Calculated properties

As measured, undoped GaAs (F-43m) has a band gap of 1.35 eV (direct). We ran HSE06 on Au replacing Ga (Au_Ga) in wurtzite gallium arsenide (P6_3mc, No. 186) (on 1 of 18 sublattice sites) and found that its computed largest energy gap near the Fermi level is 0.841 eV and its computed E_gap (HOMO-LUMO) is 0.000 eV.

When HfTiTa2Pt2S12 (P1, No. 1) is calculated with LDA (remark: doubtful: it includes the strain energy of another functional's geometry), the mixing energy relative to HfTaPtS6 and TiTaPtS6 in the Cm structure is -4.186 meV per atom.

We ran r2SCAN on U2Ir2Sn (P4/mbm, No. 127) (remark: doubtful: it includes the strain energy of another functional's geometry) and found that its formation enthalpy is -0.65 eV atom⁻¹.

When the (10-10) surface of Ti2CuAl3 (P63/mmc) (13.3 Å film) is calculated with r2SCAN, the average nearest-neighbour interatomic distance is 2.591 Å, the separation of the film's two opposite outermost atomic planes is 12.21 Å and the minimum interatomic distance is 2.442 Å.